Simulation summary

We ran DFT-HSE06 on YBaSe2H in P4/mmm and found that its calculated min. direct gap is 2.683 eV, its G_VRH is 30.58 GPa, its isotropic Young's modulus in the Voigt–Reuss–Hill (VRH) scheme is 76.33 GPa, its C11 is 129.2 GPa, its C12 is 30.42 GPa and its C13 is 13.81 GPa.
We ran DFT-PBEsol on Ni15CoFe4 in P4/mmm (uniaxial [110] strain of -3%, laterally clamped) and found that its mean distance to the closest neighbouring atom is 2.387 Å, its minimum first-shell coordination distance d_min of Ni is 2.387 Å and its first-shell Ni bond distance (max.) is 2.461 Å.